Task: estimate the r2SCAN+rVV10 result for Si₈Se₇₈Te₁₄ glass (remark: a learned potential made the glass).
Answer: ion-clamped dielectric constant 7.90 and ε(0) 12.1

Task: estimate the r2SCAN+rVV10 result for Si₀.₇₅Zr₀.₂₅O₀.₆₃₃N₀.₉₁₁ glass (remark: a learned potential made the glass).
Answer: isochoric specific heat capacity from harmonic phonons at 100 K 0.184 J/g·K, isochoric specific heat capacity from harmonic phonons at 150 K 0.307 J/g·K, isochoric specific heat capacity from harmonic phonons at 200 K 0.414 J/g·K, isochoric specific heat capacity from harmonic phonons at 250 K 0.505 J/g·K, isochoric specific heat capacity from harmonic phonons at 300 K 0.580 J/g·K and isochoric specific heat capacity from harmonic phonons at 400 K 0.690 J/g·K

Task: estimate the r2SCAN+rVV10 result for 68SnO₂-23ZnO-9HfO₂ glass (mol%) (remark: a learned potential made the glass).
Answer: Cahill–Pohl κ_min at 300 K 0.95 W/mK, high-temperature minimum thermal conductivity (Cahill model) 1.1 W/mK, longitudinal acoustic velocity 5.12 km s⁻¹ and transverse sound velocity 2.67 km s⁻¹

Q: What does r2SCAN+rVV10 give for Ge₂₂In₁₇Te₆₁ glass (remark: a learned potential made the glass)?
A: The average Z*(Ge) is 2.17 e, the average Z*(In) is 2.96 e and the average Z*(Te) is -1.61 e.

Q: What does r2SCAN+rVV10 give for Si₀.₇₉Sr₀.₁₆Mg₀.₀₅O₀.₆₄₈N₀.₇₆₁ glass (remark: a learned potential made the glass)?
A: The Cahill–Pohl κ_min at 300 K is 1.2 W/mK, the high-temperature minimum thermal conductivity (Cahill model) is 1.5 W/mK, the longitudinal acoustic velocity is 7.12 km s⁻¹ and the transverse sound velocity is 4.14 km s⁻¹.

Task: estimate the r2SCAN+rVV10 result for amorphous Zr62Ba38 oxide (remark: a learned potential made the glass).
Answer: mass density 5.180 g/cm3, Young's modulus 70.695 GPa, avg. CN of cations 6.267, mean bond length 2.378 Å and energy of formation -3.511 eV atom⁻¹

Task: estimate the r2SCAN+rVV10 result for 90SiO₂-10MgO glass (mol%) (remark: a learned potential made the glass).
Answer: isochoric specific heat capacity from harmonic phonons at 500 K 0.979 J/g·K and isochoric specific heat capacity from harmonic phonons at 600 K 1.04 J/g·K

Task: estimate the r²SCAN result for amorphous Mg70Zn30 (remark: a learned potential made the glass; some cells are partly ordered).
Answer: electrical resistivity at 300 K from the Kubo-Greenwood formula 49.2 μΩ-cm